With r²SCAN, we obtain for Co3PtGa5 (R3m) a formation energy of -0.3 eV per atom.
Calculations on Zn15Al4O20 (I-4) with r²SCAN yield a formation energy of -1.9 eV per atom.
Calculations on Sc1 Zr2 (#63) with r²SCAN yield a formation energy of 0.0 eV per atom.
With r²SCAN+rVV10, we obtain for Hf2Co2SnTe (P-4m2) a formation energy of -0.6 eV per atom.
With r²SCAN, we obtain for Al1 Ir1 Li1 Ta1 (#216) a formation energy of -0.8 eV per atom.
Calculations on K2Se2 (P-62m) with r²SCAN+rVV10 yield a formation energy of -1.1 eV per atom.
With r²SCAN+rVV10, we obtain for Be2(NH3)B2N2F4 (P3) a formation energy of -2.0 eV per atom.
With r²SCAN, we obtain for Li1 Sb4 Sc3 (#221) a formation energy of -0.8 eV per atom.